First-principles data

With RPBE//r²SCAN+rVV10, we obtain for the reaction AsH2C(CH3)3(g) → AsH2* + C(CH3)3* (dissociative adsorption; AsH2 goes to the Ga atom and C(CH3)3 to the Sb atom) at two bonded surface atoms (bare Ga and bare Sb) on clean GaSb(110) surface (surface cell area 1.58 nm²) (remark: not checked against measurements) a precursor-state adsorption energy before reaction (negative = bound) of -0.05 eV and a ΔE_rxn from the separated reactants to the product of 0.25 eV. Calculations on the etch step (*NH)2(*O)SiF + HCl(g) → (*NH)2SiClF + *OH (HCl breaking the Si-O back bond) on non-crystalline Si2N2O with functional groups at areal densities of 1.7 nm⁻² (NH2), 3.4 nm⁻² (OH) and 3.4 nm⁻² (NH) (before its 1.64 Å bond breaks, the reacting Si has bonded neighbors F at 1.59 Å, O at 1.64 Å and N at 1.69 and 1.71 Å, simulation cell area 1.18 nm²) with RPBE//r²SCAN+rVV10 (remark: not checked against measurements; a proton is already shared or passed in the adsorbed state; one patch of a glass that a learned potential made; one site of one small amorphous model; the surface is metastable, as it has a lower form) yield an adsorption energy of the pre-reaction complex (negative if exothermic) of -0.43 eV. With HSE06-D3(BJ)//r²SCAN+rVV10 with a ωB97M-V cluster correction, we obtain for the reaction N-H* + SiH3(NiPr2) → N-SiH3* + HNiPr2 (first ligand exchange) on NH2/H-terminated Si(100)-(2×1) (one of each per dimer, all NH2 on the same side of the dimer row) (1.18 nm² surface cell) (remark: not checked against measurements) an energy of adsorption of the unreacted species (exothermic taken as negative) of -0.50 eV, a reaction energy from separated reactants to separated products of -0.36 eV, a reaction energy from isolated reactants to adsorbed products (before desorption) of -0.94 eV and an E_des of the gas-phase product of 0.58 eV. With RPBE//r²SCAN+rVV10, we obtain for the ligand transfer F* + SnCl4 → Cl* + SnFCl3, which hands Cl to a top In atom (originally bonded to 3 O and 3 F) on fluorinated bixbyite In2O3(111), F areal density 3.4 × 10¹⁴ cm⁻² (surface unit cell of 1.78 nm²) (remark: not checked against measurements; the reagent may bind far more strongly at the surface's O) an adsorption energy of the unreacted molecule (negative = exothermic) of 0.14 eV.